Calculated properties

| compound | space group | case | theory | result |
|---|---|---|---|---|
| rhombohedral ScAlGeO | R-3m, No. 166 | - | DFT-r2SCAN | lattice parameter along the a axis 3.844 Å; length of lattice vector c 30.43 Å; ρ_calc 4.108 g/cm³; average nearest-neighbor distance ⟨dNN⟩ 2.118 Å |
| monoclinic ordered In0.125Ga0.5Al0.375N | Cm, No. 8 | uniaxial strain ∥ [001]: +3%, transverse dimensions constant | DFT-PBE | conduction-band effective mass 0.18 m0 |
| molybdenum ditelluride | - | atomically thin sheet, biaxially strained in plane by +1% | DFT-r2SCAN | EA 4.07 eV |
| monoclinic ordered BiSbS1.5Te1.5 | Cm, No. 8 | ε_biax = +1% in the (010) plane | PBE+D3(BJ) | hole effective mass mh* harmonically averaged over directions 0.203 m0; strain energy 1.085 meV per atom; average in-plane normal stress (+ tensile, − compressive) 0.613 GPa |
| Na2CO3 | C2/m | +3% biaxial strain in the (001) plane, other dimensions held | DFT-PBEsol | strain energy 8.493 meV per atom; average in-plane normal stress (+ tensile, − compressive) 3.667 GPa |
| trigonal InGa2Sb3 | P3m1, No. 156 | - | PET-OMat-S (machine-learned potential) | ΔEf -0.11 eV atom⁻¹ |
| tetragonal Pb4HgSe5 | I4/mmm, No. 139 | - | DFT-PBEsol | ρ_calc 8.622 g/cm³; average nearest-neighbor distance ⟨dNN⟩ 2.913 Å; lattice parameter along the a axis 4.284 Å; length of lattice vector c 29.89 Å; average Hg-site bond length (6 nearest neighbors) 2.956 Å |
| tetragonal ordered In0.5Al0.5P | P-4m2, No. 115 | keeping the GaAlP2 lattice | rVV10 | bulk modulus B0 113 GPa |
| rhombohedral BaAl2ZrO6 | R32, No. 155 | - | DFT-PBE | lattice parameter along the a axis 5.401 Å; length of lattice vector c 13.31 Å; ρ_calc 5.606 g/cm³; average nearest-neighbor distance ⟨dNN⟩ 2.017 Å |
| cubic spinel zinc indium sulfide | - | - | PET-OMat-S (machine-learned potential) | longitudinal sound velocity vl (polycrystalline) 4.829 km/s; S-wave velocity of the polycrystalline material 2.552 km/s; Debye temperature from elastic constants 302.6 K |
| anhydrite (calcium sulfate) | Cmcm, No. 63 | ε_biax = +0.5% in the (100) plane | optB88-vdW | hole effective mass mh* harmonically averaged over directions 3.175 m0; strain energy 0.373 meV per atom; average in-plane normal stress (+ tensile, − compressive) 0.902 GPa |
| orthorhombic NaSbSTe | Pmm2, No. 25 | at 6 gigapascals | DFT-PBE | volume 23.8 Å3/atom |